Computed values

Within DFT-PBEsol, TiZr₂Zn₃N₆ in C2/m is found to have a formation energy of -0.9 eV/atom.
LaSeO₃Cl in P2₁/m was studied in DFT (LDA), where its formation energy equals -2.3 eV/atom.
Within DFT-PBEsol, ZnNiBa₂ in R3m is found to have a formation energy of -0.1 eV/atom.
InGa2Sb3 in Cmc21 was studied in DFT (LDA) (remark: doubtful: it includes the strain energy of another functional's geometry), where its formation energy equals -0.1 eV/atom.
Within DFT-PBEsol, AlGa₃As₃P in R3m is found to have a formation energy of -0.4 eV/atom.
AgRbSiF₆ in P312 was studied in DFT-PBEsol, where its formation energy equals -2.7 eV/atom.
Within r2SCAN+D3(BJ), MgAlB4 in Immm (remark: doubtful: it includes the strain energy of another functional's geometry) is found to have a formation energy of -0.2 eV/atom.
GaZn₂LiS₄ in I-42m was studied in SevenNet-0 (machine-learned potential), where its formation energy equals -0.9 eV/atom.
Within PBEsol+D3, Hg₅ZnSe₄Te₂ in P3m1 is found to have a formation energy of -0.2 eV/atom.
Within PBEsol+D3, Cd₂AsCl in I-42d is found to have a formation energy of -0.4 eV/atom.
Within DFT-PBEsol, CSi5 in P2/m is found to have a formation energy of 0.2 eV/atom.
HgS in P4₂/mnm was studied in DFT-HSE06, where its formation energy equals -0.2 eV/atom. Measurements on HgS (α (cinnabar), P3121) find a formation enthalpy of -58.2 kJ/mol, or -0.302 eV/atom (298 K).
ScNi₂Ge₂ in I4/mmm was studied in optB88-vdW, where its formation energy equals -0.5 eV/atom.
Sn3Si2C3 in Fmm2 was studied in PET-MAD-S 1.6 (machine-learned potential), where its formation energy equals 0.6 eV/atom.
CsKLi2Te2 in P-3m1 was studied in DFT-PBEsol, where its formation energy equals -1.0 eV/atom.
Within DFT-PBEsol, W₂NbTiN₄ in Amm2 is found to have a formation energy of -1.1 eV/atom.
BaNaAs in P4/nmm was studied in DFT-PBEsol, where its formation energy equals -0.8 eV/atom.
RbNaLi2Se2 in P4mm was studied in DFT-PBEsol, where its formation energy equals -1.2 eV/atom.
Within MACE-MPA-0+D3(BJ) (machine-learned potential), Bi₂Sr₂O₂S₃ in C2/m is found to have a formation energy of -1.7 eV/atom.
ZrSr₆Se₈ in Fm-3m was studied in PET-OMAD-S (machine-learned potential), where its formation energy equals -1.9 eV/atom.
Ru3PtAl4 in Pmmm was studied in DFT-r2SCAN, where its formation energy equals -0.9 eV/atom.
Within DFT-r2SCAN, WNbCN in Pm is found to have a formation energy of -0.7 eV/atom.
Ga7AlS8 in P3m1 was studied in DFT (LDA) (remark: doubtful: it includes the strain energy of another functional's geometry), where its formation energy equals -0.8 eV/atom.
Zr2TiZn in P42/mmc was studied in DFT-PBEsol, where its formation energy equals -0.1 eV/atom.